DFT results

Within harmonic transition-state theory on optB88-vdW//rev-vdW-DF2, (CH3)2NNH2* dissociation to N(CH3)2* + NH2* on Ru(0001) with 1.9 chd/nm² preadsorbed (1.59 nm² cell, chd: 1,3-cyclohexadiene) (remark: the same calculation in rev-vdW-DF2 missed its lab check on clean surfaces' barriers; may be too fast, as any rise to the separated fragments isn't counted) is found to have a base-10 logarithm of the forward reaction rate constant in s⁻¹ at 200 °C of 11.6, a base-10 logarithm of the forward reaction rate constant in s⁻¹ at 300 °C of 11.9 and a base-10 logarithm of the forward reaction rate constant in s⁻¹ at 400 °C of 12.1.
the reaction CH3OH* → CH2OH* + H* on Mo(321) precovered with 3.6 N(CH3)2 per nm² (1.11 nm² cell) was studied in harmonic transition-state theory on RPBE//rev-vdW-DF2 (remark: the reactant is unbound in this method, so this means little), where its base-10 logarithm of the forward reaction rate constant in s⁻¹ at 200 °C equals 3.8, its base-10 logarithm of the forward reaction rate constant in s⁻¹ at 300 °C equals 5.3 and its base-10 logarithm of the forward reaction rate constant in s⁻¹ at 400 °C equals 6.4.
Within harmonic transition-state theory on optB88-vdW//rev-vdW-DF2, the reaction CH3CHCH3* → CH3CCH3* + H* on Al/Cu-terminated θ-CuAl2(101) (remark: the same calculation in rev-vdW-DF2 missed its lab check on barriers) is found to have a base-10 logarithm of the forward reaction rate constant in s⁻¹ at 200 °C of -0.2, a base-10 logarithm of the forward reaction rate constant in s⁻¹ at 300 °C of 2.0, a base-10 logarithm of the forward reaction rate constant in s⁻¹ at 400 °C of 3.6 and a lg(k$_{rev}$/s⁻¹) at 300 °C, site-normalised, unit coverages of 7.2.
Within harmonic transition-state theory on RPBE//rev-vdW-DF2, RuCl4* + H* → RuCl3* + HCl* on RuAl(110) (Al/Ru termination) (remark: only an estimate, as no saddle converged) is found to have a log10 of the forward rate constant in s⁻¹ at 200 °C, per site at unit coverages of -8.6, a log10 of the forward rate constant in s⁻¹ at 300 °C, per site at unit coverages of -4.3, a log10 of the forward rate constant in s⁻¹ at 400 °C, per site at unit coverages of -1.3 and a lg(k$_{rev}$/s⁻¹) at 300 °C, site-normalised, unit coverages of 10.6.
Within harmonic transition-state theory on RPBE//rev-vdW-DF2, CH$_{3}$F* scission to CH$_{3}$* + F* on Si-terminated ZrSi$_{2}$ (021) (axis convention c < a < b) (remark: a structure isn't fully relaxed; the reactant is unbound in this method, so this means little) is found to have a base-10 logarithm of the forward reaction rate constant in s⁻¹ at 200 °C of 5.5, a base-10 logarithm of the forward reaction rate constant in s⁻¹ at 300 °C of 6.9 and a base-10 logarithm of the forward reaction rate constant in s⁻¹ at 400 °C of 8.0.
the reaction Ti(N(CH3)2)3(Cp)* → Ti(N(CH3)2)2(Cp)* + N(CH3)2* on Si-terminated TiSi(210) (axes b < c < a) was studied in harmonic transition-state theory on optB88-vdW//rev-vdW-DF2 (remark: the same calculation in rev-vdW-DF2 missed its lab check on barriers), where its base-10 logarithm of the forward reaction rate constant in s⁻¹ at 200 °C equals 4.8, its base-10 logarithm of the forward reaction rate constant in s⁻¹ at 300 °C equals 6.0, its base-10 logarithm of the forward reaction rate constant in s⁻¹ at 400 °C equals 6.9, its lg(k$_{rev}$/s⁻¹) at 300 °C, site-normalised, unit coverages equals -2.7 and its log10 of the reaction probability per gas-surface collision at 300 °C equals -2.1.
Within harmonic transition-state theory on optB88-vdW//rev-vdW-DF2, the conversion of Al(CH$_{3}$)* + H* to Al* + CH$_{4}$* over the rhodium (100) surface (remark: the same calculation in rev-vdW-DF2 missed its lab check on barriers) is found to have a log10 of the forward rate constant in s⁻¹ at 200 °C, per site at unit coverages of -2.9, a log10 of the forward rate constant in s⁻¹ at 300 °C, per site at unit coverages of -0.2, a log10 of the forward rate constant in s⁻¹ at 400 °C, per site at unit coverages of 1.7 and a lg(k$_{rev}$/s⁻¹) at 300 °C, site-normalised, unit coverages of 2.0.
Within harmonic transition-state theory on optB88-vdW//rev-vdW-DF2, the reaction (Cp)* → cyclo[CCHCHCHCH]* + H* on Ir(111) precovered with 3.9 N per nm² (1.03 nm² of surface per periodic cell) (remark: the same calculation in rev-vdW-DF2 missed its lab check on clean surfaces' barriers) is found to have a base-10 logarithm of the forward reaction rate constant in s⁻¹ at 200 °C of 2.7, a base-10 logarithm of the forward reaction rate constant in s⁻¹ at 300 °C of 4.7, a base-10 logarithm of the forward reaction rate constant in s⁻¹ at 400 °C of 6.1 and a lg(k$_{rev}$/s⁻¹) at 300 °C, site-normalised, unit coverages of 8.2.
NH* + O* → OH* + N* on HfN (100), mixed Hf–N terminated surface was studied in harmonic transition-state theory on r²SCAN+rVV10//rev-vdW-DF2 (remark: the same calculation in rev-vdW-DF2 missed its lab check on barriers), where its log10 of the forward rate constant in s⁻¹ at 200 °C, per site at unit coverages equals 2.6, its log10 of the forward rate constant in s⁻¹ at 300 °C, per site at unit coverages equals 4.2, its log10 of the forward rate constant in s⁻¹ at 400 °C, per site at unit coverages equals 5.3 and its lg(k$_{rev}$/s⁻¹) at 300 °C, site-normalised, unit coverages equals 11.0.
the SiHCl$_{3}$* → SiCl$_{3}$* + H* step on Si-terminated CoSi$_{2}$(111) at an N,N'-diisopropylacetamidinate (iPr-amd) precoverage of 1.3 nm⁻² (1.49 nm² cell, iPr-amd: N,N'-diisopropylacetamidinate) was studied in harmonic transition-state theory on RPBE//rev-vdW-DF2 (remark: may be too fast, as any rise to the separated fragments isn't counted; the reactant is unbound in this method, so this means little), where its base-10 logarithm of the forward reaction rate constant in s⁻¹ at 200 °C equals -5.6, its base-10 logarithm of the forward reaction rate constant in s⁻¹ at 300 °C equals -2.4 and its base-10 logarithm of the forward reaction rate constant in s⁻¹ at 400 °C equals -0.1.
CH$_{3}$CH(CH$_{2}$)CH$_{3}$ elimination from surface-bound Al(CH$_{3}$CH(CH$_{2}$)CH$_{3}$)3Cl, giving adsorbed Al(CH$_{3}$CH(CH$_{2}$)CH$_{3}$)2Cl and adsorbed CH$_{3}$CH(CH$_{2}$)CH$_{3}$, on Al-terminated D023 ZrAl$_{3}$(110) was studied in harmonic transition-state theory on RPBE//rev-vdW-DF2 (remark: the barrier may be too low, as DFT didn't follow the whole path), where its base-10 logarithm of the forward reaction rate constant in s⁻¹ at 200 °C equals 9.5, its base-10 logarithm of the forward reaction rate constant in s⁻¹ at 300 °C equals 10.2, its base-10 logarithm of the forward reaction rate constant in s⁻¹ at 400 °C equals 10.8 and its lg(k$_{rev}$/s⁻¹) at 300 °C, site-normalised, unit coverages equals 6.6.
the dissociation of adsorbed SiH$_{3}$CH$_{3}$ into adsorbed CH$_{3}$ and SiH$_{3}$ on the Co/Si-terminated CoSi(100) surface bearing 1.9 cyclopentadienyl (Cp) per nm² (1.56 nm² of surface per periodic cell) was studied in harmonic transition-state theory on rev-vdW-DF2 (remark: this method missed its lab check on clean surfaces' barriers; it may split as it lands), where its base-10 logarithm of the forward reaction rate constant in s⁻¹ at 200 °C equals 1.0, its base-10 logarithm of the forward reaction rate constant in s⁻¹ at 300 °C equals 3.0 and its base-10 logarithm of the forward reaction rate constant in s⁻¹ at 400 °C equals 4.3.
Ta(CH$_{3}$)$_{3}$Cl$_{2}$* dissociation into Ta(CH$_{2}$)(CH$_{3}$)$_{2}$Cl$_{2}$* and H* on Si-terminated TaSi$_{2}$(10$\bar{1}$2) with 6.5 preadsorbed I atoms per nm² (1.53 nm² of surface per periodic cell) was studied in harmonic transition-state theory on optB88-vdW//rev-vdW-DF2 (remark: the same calculation in rev-vdW-DF2 missed its lab check on clean surfaces' barriers; the surface itself rearranges; an adsorbed state may be short-lived; the layer rearranges into a higher form than its reference, and a lower one may exist; the search may have missed a lower arrangement of the layer; may be too fast, as any rise to the separated fragments isn't counted), where its base-10 logarithm of the forward reaction rate constant in s⁻¹ at 200 °C equals -14.2, its base-10 logarithm of the forward reaction rate constant in s⁻¹ at 300 °C equals -9.9 and its base-10 logarithm of the forward reaction rate constant in s⁻¹ at 400 °C equals -6.9.
Within harmonic transition-state theory on optB88-vdW//rev-vdW-DF2, bromine transfer from ScBr$_{3}$* to the Sc/Si-terminated ScSi(010) surface (c < a < b axis convention) to give ScBr$_{2}$* and Br* (remark: the same calculation in rev-vdW-DF2 missed its lab check on barriers) is found to have a base-10 logarithm of the forward reaction rate constant in s⁻¹ at 200 °C of 5.8, a base-10 logarithm of the forward reaction rate constant in s⁻¹ at 300 °C of 7.0, a base-10 logarithm of the forward reaction rate constant in s⁻¹ at 400 °C of 7.9, a lg(k$_{rev}$/s⁻¹) at 300 °C, site-normalised, unit coverages of 11.0 and a log10 of the reaction probability per gas-surface collision at 300 °C of 0.0.
Within harmonic transition-state theory on RPBE//rev-vdW-DF2, the reaction H2* → 2 H* on Ni-terminated δ-Ni2Si(100) (axes b < a < c) precovered with 13.4 Si per nm² (1.05 nm² of surface per periodic cell) is found to have a base-10 logarithm of the forward reaction rate constant in s⁻¹ at 200 °C of 2.3, a base-10 logarithm of the forward reaction rate constant in s⁻¹ at 300 °C of 3.6, a base-10 logarithm of the forward reaction rate constant in s⁻¹ at 400 °C of 4.5 and a log10 of the reaction probability per gas-surface collision at 300 °C of -8.9.
Within harmonic transition-state theory on r²SCAN+rVV10//rev-vdW-DF2, the reaction MoCl4* + H* → MoCl3* + HCl* on Si-terminated Mo3Si(110) precovered with 14.8 H per nm² (1.35 nm² cell) (remark: the same calculation in rev-vdW-DF2 missed its lab check on clean surfaces' barriers; an adsorbed state may be short-lived; the layer rearranges into a higher form than its reference, and a lower one may exist; the barrier may be too low, as DFT didn't follow the whole path; only an estimate, as no saddle converged; may be too fast, as any rise to the separated fragments isn't counted) is found to have a log10 of the forward rate constant in s⁻¹ at 200 °C, per site at unit coverages of -17.6, a log10 of the forward rate constant in s⁻¹ at 300 °C, per site at unit coverages of -12.2 and a log10 of the forward rate constant in s⁻¹ at 400 °C, per site at unit coverages of -8.4.